| formula | space group | system | theory | result |
|---|---|---|---|---|
| tetragonal EuPdSi3 | I4mm | - | r2SCAN | number of electrons in occupied 5d states per Eu atom 1.9; band center ε_5d − EF of occupied Eu states -3.81 eV; number of electrons in occupied 4f states per Eu atom 6.8; band center ε_4f − EF of occupied Eu states -0.44 eV; number of electrons in occupied 4d states per Pd atom 9.2; band center ε_4d − EF of occupied Pd states -4.55 eV |
| tetragonal IrCu2Zn | P4/mmm | - | r2SCAN | unscreened Drude ħω_p 5.89 eV; lowest of the three principal unscreened plasma energies 5.83 eV; lowest bulk plasmon energy 14.62 eV; plasmonic figure of merit −ε′/ε″ at 633 nm 0.22; solar absorptance αs (opaque) 38 %; visible transmittance T_vis at a film thickness of 10 nm 24 % |
| tetragonal ScMgRh5P2 | P4/mmm | - | r2SCAN | ωp 4.30 eV; root-mean-square Fermi velocity 3.96 ×10⁵ m/s; ρ0 × λ 11.4 ×10⁻¹⁶ Ω m²; smallest intraband plasma frequency 4.22 eV; maximum plasma energy ħω_p 4.46 eV; product of resistivity and electron mean free path along the most favourable axis 11.1 ×10⁻¹⁶ Ω m² |
| triclinic Tl2InTiBr6 | P-1 | - | r2SCAN+U+rVV10 | conduction-band effective mass at 8° from [101] 1.2 m₀; conduction-band effective mass at 19° from [10−1] 2.4 m₀; conduction-band effective mass 19° off the ac-plane normal 6.8 m₀ |
| tetragonal NdFe4Al8 | I4/mmm | - | r2SCAN | ωp 3.79 eV; root-mean-square Fermi velocity 3.91 ×10⁵ m/s; ρ0 × λ 15.6 ×10⁻¹⁶ Ω m²; smallest intraband plasma frequency 3.06 eV; maximum plasma energy ħω_p 4.11 eV; product of resistivity and electron mean free path along the most favourable axis 13.3 ×10⁻¹⁶ Ω m² |
| trigonal SnSb4Te7 | P-3m1 | - | r2SCAN+rVV10 | electron effective mass m* 0.24 m₀ |
| tetragonal Hf8Rh3Ag | P4/mmm | - | r2SCAN | Im ε_inter at ħω = 3 eV 16; Im ε_inter at ħω = 5 eV 9.0 |
| tetragonal Fe3Au2 | I4/mmm | - | r2SCAN | mean imaginary part of the interband dielectric function from 800 to 2500 nm 26 |
| tetragonal YPd14Sb | P4/mmm | - | r2SCAN | E_form -0.3 eV per atom |
| rhombohedral PbMn3I8 | R-3m | - | r2SCAN+U+rVV10 | energy above hull (E_hull) 23 meV per atom; ρ 5.28 g/cc; ΔEf with SOC -0.761 eV per atom |
| hexagonal IrZn2Ge | P63/mmc | - | r2SCAN | total DOS at the Fermi energy calculated with SOC 0.18 per eV per atom |
| tetragonal TlSr4Al2O9 | I4/mmm | - | r2SCAN | optical dielectric constant (real part, 633 nm) 3.9; optical dielectric constant (imaginary part, 633 nm) 1.4 |
| Ba2ThPoO6 | R-3 | - | r2SCAN+SOC | spin splitting of the valence band 0.00 meV; coefficient α of the SOC-induced valence-band spin splitting 0.00 eV Å; energy separation of the spin-split conduction bands 0.00 meV; coefficient α of the linear-in-k spin splitting in the conduction band 0.00 eV Å |
| ScTi2InN | P4/mmm | - | r2SCAN | 11 component of the elastic stiffness tensor in Voigt notation 239 GPa; 12 component of the elastic stiffness tensor in Voigt notation 132 GPa; 13 component of the elastic stiffness tensor in Voigt notation 59.3 GPa; 33 component of the elastic stiffness tensor in Voigt notation 248 GPa; 44 component of the elastic stiffness tensor in Voigt notation 71.2 GPa; 66 component of the elastic stiffness tensor in Voigt notation 91.4 GPa |
| tetragonal Ti3Mn2Ir | P4/mmm | 193Ir Mössbauer spectroscopy | r2SCAN | Ir isomer shift relative to Ir metal 1.36 mm/s |
| orthorhombic Ti5AuZn4 | Pmmm | - | r2SCAN | calculated bandgap energy 0.0 eV |
| orthorhombic Ta5Ru6Pd | Immm | - | r2SCAN | Im ε_inter at ħω = 3 eV 30; Im ε_inter at ħω = 5 eV 16 |
| monoclinic Ba2Zn2(PO4)2(TeO3) | P21/c | - | r2SCAN | mh* (2° from a) 2.4 m₀; effective hole mass along a direction tilted 2° from the normal to the a–b plane 43 m₀ |
| monoclinic InSn2 | C2/m | - | r2SCAN | ωp 9.70 eV; root-mean-square Fermi velocity 14.0 ×10⁵ m/s; ρ0 × λ 7.59 ×10⁻¹⁶ Ω m²; smallest intraband plasma frequency 8.99 eV; maximum plasma energy ħω_p 10.39 eV; product of resistivity and electron mean free path along the most favourable axis 6.57 ×10⁻¹⁶ Ω m² |
| monoclinic Ca8Fe3N8 | C2/m | - | r2SCAN | magnetization 0.078 T; electron spin polarisation at εF 100 % |
| triclinic C10H8N4I4 | P-1 | - | r2SCAN+rVV10 | average Bader volume per C atom 9.9 Å3; average Bader volume per H atom 6.1 Å3; average Bader volume per N atom 14.2 Å3; average Bader volume per I atom 45.1 Å3 |
| rhombohedral Pt2Au3 | R-3m | - | r2SCAN | ωp 6.17 eV; root-mean-square Fermi velocity 6.11 ×10⁵ m/s; ρ0 × λ 8.87 ×10⁻¹⁶ Ω m²; smallest intraband plasma frequency 5.60 eV; maximum plasma energy ħω_p 6.43 eV; product of resistivity and electron mean free path along the most favourable axis 7.62 ×10⁻¹⁶ Ω m² |
| tetragonal LaPt3Si | P4mm | - | r2SCAN | E_form -1.2 eV per atom |
| rhombohedral KAc2PaSe6 | R3 | - | r2SCAN+rVV10 | calculated minimum direct band gap with spin-orbit coupling 1.75 eV |